First-principles data

| compound | space group | system | method | result |
|---|---|---|---|---|
| InSn | C2/m | at the lattice parameters of AgIn | GGA-PBEsol | mean nearest-neighbor separation 2.851 Å; mean distance between the tin site and the 12 closest atoms 3.079 Å |
| wurtzite magnesium telluride | P63mc | +2% biaxial (11-20) strain at constant perpendicular cell length | GGA-PBEsol | mean nearest-neighbor separation 2.821 Å; minimum first-shell distance around Mg 2.821 Å; longest Mg–neighbour distance in the first coordination sphere 2.835 Å |
| Bi3SbTe6 | Pm | +2.4% axial strain along [100] at fixed cross-section | r2SCAN+D3(BJ) | mean nearest-neighbor separation 3.070 Å; minimum first-shell distance around Sb 2.970 Å; longest Sb–neighbour distance in the first coordination sphere 3.284 Å |
| BNi6Si2 | P-62m | +2.25% shear deformation between [1-100] and [11-20] | GGA-PBE | mean nearest-neighbor separation 2.225 Å; minimum first-shell distance around Ni 2.070 Å; longest Ni–neighbour distance in the first coordination sphere 2.861 Å |
| BaSrTiNbO6 | F-43m | on the lattice of BaSrHfNbO6 | r²SCAN | mean nearest-neighbor separation 2.220 Å; mean distance between the titanium site and the 6 closest atoms 2.052 Å |
| Si5Sn | P-6m2 | at the lattice parameters of GeSi5 | r²SCAN | mean nearest-neighbor separation 2.331 Å; mean distance between the tin site and the 4 closest atoms 2.468 Å |
| Ga3Li | Pm-3m | -2.4% biaxial (111) strain at constant perpendicular cell length | GGA-PBE | mean nearest-neighbor separation 2.817 Å; minimum first-shell distance around Li 2.817 Å; longest Li–neighbour distance in the first coordination sphere 2.864 Å |
| SnSb (tin antimonide) | Fm-3m | at the lattice parameters of SnAs | GGA-PBE | mean nearest-neighbor separation 2.903 Å; mean distance between the antimony site and the 6 closest atoms 2.903 Å |